Computed values

When the reaction Ir(MeCp)(chd)* → Ir(MeCp)* + chd* on Ir(211) precovered with 7.7 O per nm² (1.82 nm² cell, chd: 1,3-cyclohexadiene) is calculated with rev-vdW-DF2 (remark: the barrier may be far too high, as the path may not begin at the reactant's lowest pose; DFT didn't follow the whole path), the Ir-C distance in the transition state (breaking bond) is 2.15 Å, the magnitude of the transition state's imaginary frequency (rigid slab) is 55 cm-1, the net Bader charge on the adsorbate in the transition state is 1.35 e and the zero-point correction to the forward barrier is 0.01 eV.